First-principles data

One impact of a neutral 25 eV He atom on Si(100)-(2×1) surface with all dimers doubly occupied by Br (one per dimer atom) (incident along the normal, aimed at a point 0.1 Å from the highest Si atom, on a line that passes 0.77 Å from Br 2.1 Å above the top and 0.10 Å from Si at the top, slab at 0 K, at the moment of the greatest force on the projectile) was studied in r²SCAN molecular dynamics (remark: one trajectory, not a mean), where its projectile force F_proj equals 35.1 eV/Å, its r_NN(projectile–Br) equals 1.14 Å and its projectile kinetic energy equals 10.50 eV.

Within r²SCAN molecular dynamics, one impact of a neutral 50 eV Ar atom on structurally rearranged amorphous Si₃N₄ surface bearing NH₂ and NH groups (incident along the normal, on a line that passes 1.32 Å from N 3.1 Å below the top and 1.86 Å from N 2.8 Å below the top, slab at 0 K, at the moment of the greatest force on the projectile) (remark: one trajectory, not a mean; a learned potential made the glass) is found to have a projectile force F_proj of 70.2 eV/Å, a r_NN(projectile–Si) of 1.41 Å and a projectile kinetic energy of 13.24 eV.

Within r²SCAN molecular dynamics, one impact of a neutral 5 eV F atom on amorphous SiO2 with 1.4 free OH per nm² (incident along the normal, aimed at a point 0.1 Å from the highest Si atom, on a line that passes 1.28 Å from O at the top and 1.96 Å from H 0.1 Å above the top, slab at 0 K, at the moment of the greatest force on the projectile) (remark: one trajectory, not a mean; a learned potential made the glass) is found to have a projectile force F_proj of 14.2 eV/Å, a r_NN(projectile–Si) of 1.43 Å and a depth of the impinging particle referenced to the topmost atom of the host (positive downwards) of -0.47 Å.

One impact of a neutral 15 eV Ar atom on MgO(100) surface without adsorbates (incident along the normal, on a line that passes 1.09 Å from O at the top and 1.11 Å from Mg at the top, slab at 0 K, at the moment of the greatest force on the projectile) was studied in r²SCAN molecular dynamics (remark: one trajectory, not a mean), where its projectile force F_proj equals 19.0 eV/Å, its r_NN(projectile–Mg) equals 1.78 Å and its depth of the impinging particle referenced to the topmost atom of the host (positive downwards) equals -1.19 Å.

One impact of a neutral 25 eV Ar atom on TiN(100) surface without adsorbates (incident along the normal, on a line that passes 0.63 Å from N at the top and 1.49 Å from Ti 0.2 Å below the top, slab at 0 K, at the moment of the greatest force on the projectile) was studied in r²SCAN molecular dynamics (remark: one trajectory, not a mean), where its projectile force F_proj equals 21.2 eV/Å, its r_NN(projectile–Ti) equals 1.81 Å, its depth of the impinging particle referenced to the topmost atom of the host (positive downwards) equals -0.83 Å and its projectile kinetic energy equals 4.39 eV.